[GGA-PBEsol] α-cristobalite SiO2(101) slab bearing 4.9 NH2 per square nanometer of surface, band of the rock of CH3 bonded to N (mixed with the rock of CH3 bonded to C; the higher in wavenumber of 2 such; 2 modes per cell) at the reacting site after the step N-H* + Hf(NEtMe)4 → N-Hf(NEtMe)3* + HNEtMe, 1.6 nm² cell (remark: such values missed their lab check in r2SCAN+rVV10; one of several forms of this termination; the product may have lower forms): intensity-weighted harmonic frequency ΣI_iω_i/ΣI_i = 1196 cm-1